Computed values

Q: What does r²SCAN give for Zn₄As₂P (Fd3̄m, cubic)?
A: The mean Bader charge (Zn) is 0.62 e, the mean Bader charge (As) is -0.82 e and the mean Bader charge (P) is -0.84 e.

Task: estimate the r2SCAN+rVV10 result for BaIrSb₂ (Cmcm, orthorhombic).
Answer: mean Bader charge (Ba) 1.27 e, mean Bader charge (Ir) -1.09 e and mean Bader charge (Sb) -0.09 e

Q: What does r²SCAN give for dysprosium sesquiselenide (Dy₂Se₃) (Pnma, orthorhombic)?
A: The mean Bader charge (Dy) is 1.88 e and the mean Bader charge (Se) is -1.25 e.

Q: What does r2SCAN+rVV10 give for NpHICl (R3m, rhombohedral)?
A: The mean Bader charge (Np) is 1.86 e, the mean Bader charge (H) is -0.59 e, the mean Bader charge (I) is -0.56 e and the mean Bader charge (Cl) is -0.71 e.

Task: estimate the r2SCAN+U result for Na₄FeAl₃O₈ (P1, triclinic).
Answer: mean Bader charge (Na) 0.87 e, mean Bader charge (Fe) 1.81 e, mean Bader charge (Al) 2.56 e and mean Bader charge (O) -1.62 e

Task: estimate the r2SCAN+rVV10 result for Cs₄MgCl₆ (R3̄c, rhombohedral).
Answer: mean Bader charge (Cs) 0.86 e, mean Bader charge (Mg) 1.74 e and mean Bader charge (Cl) -0.86 e

Q: What does r²SCAN give for ScMgIn (P3m1, trigonal)?
A: The mean Bader charge (Sc) is 1.28 e, the mean Bader charge (Mg) is 1.28 e and the mean Bader charge (In) is -2.56 e.

Q: What does r2SCAN+U give for MnSeO3 (P21/c)?
A: The mean Bader charge (Mn) is 1.59 e, the mean Bader charge (Se) is 2.05 e and the mean Bader charge (O) is -1.21 e.

Task: estimate the r2SCAN+rVV10 result for copper ditelluride (CuTe₂) (Pnnm, orthorhombic).
Answer: mean Bader charge (Cu) 0.28 e and mean Bader charge (Te) -0.14 e

Task: estimate the r²SCAN result for iodine(V) oxide (I₂O₅) (P2₁/c, monoclinic).
Answer: mean Bader charge (I) 2.76 e and mean Bader charge (O) -1.10 e

Q: What does r2SCAN+rVV10 give for InTiTe₂ (P3̄m1, trigonal)?
A: The mean Bader charge (In) is 0.49 e, the mean Bader charge (Ti) is 1.43 e and the mean Bader charge (Te) is -0.96 e.

Q: What does r²SCAN give for Ag₃NbI₂F₆ (C2/m, monoclinic)?
A: The mean Bader charge (Ag) is 0.50 e, the mean Bader charge (Nb) is 3.15 e, the mean Bader charge (I) is -0.24 e and the mean Bader charge (F) is -0.69 e.

Task: estimate the r²SCAN result for CsRbTcO4 (P21/m).
Answer: mean Bader charge (Cs) 0.90 e, mean Bader charge (Rb) 0.87 e, mean Bader charge (Tc) 2.32 e and mean Bader charge (O) -1.02 e

Task: estimate the r2SCAN+U result for PbFeIn₂O₆ (R3, rhombohedral).
Answer: mean Bader charge (Pb) 1.68 e, mean Bader charge (Fe) 1.90 e, mean Bader charge (In) 1.95 e and mean Bader charge (O) -1.25 e

Task: estimate the r²SCAN result for NbV₂W₂ (R3̄m, rhombohedral).
Answer: mean Bader charge (Nb) 0.46 e, mean Bader charge (V) 0.65 e and mean Bader charge (W) -0.88 e

Q: What does r²SCAN give for BaSr2Al6 (P6/mmm)?
A: The mean Bader charge (Ba) is 1.19 e, the mean Bader charge (Sr) is 1.38 e and the mean Bader charge (Al) is -0.66 e.

Q: What does r²SCAN give for FeNi (Pmmn, orthorhombic)?
A: The mean Bader charge (Fe) is 0.24 e and the mean Bader charge (Ni) is -0.24 e.

Q: What does r2SCAN+U give for vergasovaite (Cu₃MoO₅(SO₄))?
A: The mean Bader charge (Cu) is 1.32 e, the mean Bader charge (Mo) is 2.79 e, the mean Bader charge (S) is 4.09 e and the mean Bader charge (O) is -1.20 e.

Task: estimate the r2SCAN+rVV10 result for KGa₂PaBr₈ (P2/m, monoclinic).
Answer: mean Bader charge (K) 0.85 e, mean Bader charge (Ga) 0.69 e, mean Bader charge (Pa) 2.42 e and mean Bader charge (Br) -0.58 e

Q: What does r²SCAN give for hexagonal BaTiO3 (P63/mmc)?
A: The mean Bader charge (Ba) is 1.59 e, the mean Bader charge (Ti) is 2.31 e and the mean Bader charge (O) is -1.30 e.

Q: What does r²SCAN give for Ni6Ga8Si (R-3)?
A: The mean Bader charge (Ni) is -0.49 e, the mean Bader charge (Ga) is 0.32 e and the mean Bader charge (Si) is 0.38 e.

Task: estimate the r²SCAN result for polonium(IV) fluoride (PoF₄) (I4₁/amd, tetragonal).
Answer: mean Bader charge (Po) 2.84 e and mean Bader charge (F) -0.71 e

Task: estimate the r2SCAN+U result for Mg₆NiCoO₈ (P4/mmm, tetragonal).
Answer: mean Bader charge (Mg) 1.75 e, mean Bader charge (Ni) 1.24 e, mean Bader charge (Co) 1.32 e and mean Bader charge (O) -1.63 e

Task: estimate the r2SCAN+rVV10 result for Cs₆Br₅ (C2/m, monoclinic).
Answer: mean Bader charge (Cs) 0.77 e and mean Bader charge (Br) -0.85 e